When orthorhombic CsI2Br [Pnma] is calculated with HSE, the computed minimum direct band gap is 2.87 eV.
We ran DFT-LDA on ZrTi4Te4 [I4/m] and found that its computed energy band gap is 0.00 eV.
When C-doped Mo Σ5(310) GB (2 dopant atoms) is calculated with VASP (PBEsol), the specific grain-boundary energy is -1.16 J/m², the embrittling potency ΔE_emb is -0.183 eV per solute and the dilation perpendicular to the boundary plane is 0.433 Å.
When the (110) surface of costibite CoSbS [Pmn21] (no spin) is calculated with r2SCAN+rVV10, the E_surf is 0.99 J/m².
When LiBiO3 [C2/m] is calculated with HSE, the computed energy band gap is 2.43 eV. In experiments on LiBiO3 (Pccn), the optical gap is 1.8 eV (diffuse reflectance).
We ran r²SCAN on a hydrogen interstitial in tetragonal Dy5Pd2Pb [I4/mcm] (remark: 4f moments left out) and found that its interstitial hydrogen binding energy is 1.23 eV, its change in cell volume induced by one extra hydrogen atom is 0.6 Å^3 and its change in the cell's net magnetic moment due to a single hydrogen interstitial is 0.00 μ_B.
We ran diffusion Monte Carlo on cohesion (with LDA's fixed nodes, against r2SCAN+rVV10) on RbCaAs [P4/nmm] and found that its cohesive energy correction ΔE_coh from diffusion quantum Monte Carlo is -0.23 eV per atom.
We ran HSE06+D3 on Na2PbHg3Cl12 [C2/m] and found that its mean atomic volume is 26.6 Å³ per atom.
We ran VASP (PBEsol, Makov-Payne) on vacancy on a fourfold site next to Sn and Nb in HfO2 at a relative chemical potential Δμ(O) of −1 eV and found that its thermal trap depth (1st electron) is 2.30 eV, its first-electron optical trap depth is 3.50 eV and its defect correlation energy U is -0.451 eV.
We ran r2SCAN+rVV10 on monoclinic Ge5O8F4 [P2/m] and found that its formation energy is -2.08 eV per atom.
We ran r²SCAN on tetragonal CsAcMo2O8 [I-4] and found that its formation energy is -2.61 eV per atom.
When the (100) face of monoclinic SbO(PO4) [C2/c] is calculated with r2SCAN+rVV10, the E_surf is 1.33 J/m².